DFT results

At the vdW-DF-cx level, orthorhombic LuSbO4 [#65] (remark: doubtful: it includes the strain energy of another functional's geometry) shows an E_form of -2.29 eV/atom.
At the DFT-HSE06 level, tetragonal TiTaW2Mo4 [#123] (remark: doubtful: it includes the strain energy of another functional's geometry) shows an E_form of -0.13 eV/atom.
According to DFT-r2SCAN, orthorhombic ordered In0.2Al0.8N [#44] has an E_form of -1.32 eV/atom.
According to mBEEF, cubic K2TiTeO6 [#225] has an E_form of -2.12 eV/atom.
According to PET-OMAD-S (machine-learned potential), tetragonal Ta2Nb4MoW5 [#139] has an E_form of -0.05 eV/atom.
According to DFT-PBEsol, hexagonal YHfPt4Si2 [#187] has an E_form of -1.07 eV/atom.
At the DFT-r2SCAN level, orthorhombic Ta2WAl9 [#69] shows an E_form of -0.29 eV/atom.
According to DFT-PBEsol, trigonal Ga4N2PAs [#156] has an E_form of -0.18 eV/atom.
At the DFT-HSE06 level, tetragonal TaHfMoRh [#99] shows an E_form of -0.55 eV/atom.
At the DFT (LDA) level, rhombohedral RuCo2Ni2 [#166] (remark: doubtful: it includes the strain energy of another functional's geometry) shows an E_form of 0.14 eV/atom.
According to DFT-PBEsol, tetragonal MnCo5As [#123] (remark: doubtful) has an E_form of 0.00 eV/atom.
According to PET-MAD-S 1.6 (machine-learned potential), cubic Cs2RbPF6 [#225] has an E_form of -2.64 eV/atom.
Experimentally, CuGaSe2 (I-42d) has a formation enthalpy of -316.6 kJ/mol. At the DFT-r2SCAN level, chalcopyrite CuGaSe2 [#122] shows an E_form of -0.58 eV/atom.
According to r²SCAN+D3(BJ)+SOC, tetragonal Hf2PdPt3 [#99] has an E_form of -1.03 eV/atom.
At the DFT-HSE06 level, Sr2Au [I4/mmm] shows an E_form of -0.47 eV/atom.
At the rSCAN level, tetragonal BaNbCuAs2 [#119] (remark: doubtful: it includes the strain energy of another functional's geometry) shows an E_form of -0.74 eV/atom.
According to optB88-vdW, tetragonal Na2SeI4 [#139] has an E_form of -0.96 eV/atom.
According to rVV10, monoclinic Pb2ZnO2BrCl [#8] has an E_form of -1.40 eV/atom.
According to DFT-r2SCAN, monoclinic PbZn2CdSe2Te2 [#8] has an E_form of -0.56 eV/atom.
According to MACE-MPA-0 (machine-learned potential), cubic Al3Pt [#221] has an E_form of -0.48 eV/atom.
According to DFT-PBEsol, tetragonal HfTi2Ru3 [#123] has an E_form of -0.73 eV/atom.
According to DFT (LDA), monoclinic Y5Ge [#12] (remark: doubtful: it includes the strain energy of another functional's geometry) has an E_form of -0.17 eV/atom.
At the LAK level, monoclinic Mg2PdAuAl [#15] (remark: doubtful: it includes the strain energy of another functional's geometry) shows an E_form of -0.48 eV/atom.
At the DFT-HSE06 level, cubic V3Ru [#223] (remark: doubtful: it includes the strain energy of another functional's geometry) shows an E_form of -0.38 eV/atom.
According to DFT-r2SCAN, Sr3Sc4O9 [R-3] has an E_form of -3.54 eV/atom.
According to RPA@r²SCAN, tetragonal TiNbRu [#107] has an E_form of -0.43 eV/atom.
At the DFT-PBEsol level, Ca3Cd2Cu2As4 [P-3m1] shows an E_form of -0.71 eV/atom.
According to DFT (LDA), hexagonal Pt3Cu [#194] has an E_form of -0.05 eV/atom.
According to DFT-HSE06, monoclinic LuTaO4 [#13] has an E_form of -3.36 eV/atom.
According to MACE-MPA-0 (machine-learned potential), tetragonal ordered CoNiGe0.5Si0.5 [#99] has an E_form of -0.27 eV/atom.
At the DFT-PBEsol level, tetragonal Zr4AgCu [#123] shows an E_form of -0.13 eV/atom.
At the PET-OMat-S (machine-learned potential) level, tetragonal Nb6Mn4CoPd [#139] shows an E_form of -0.07 eV/atom.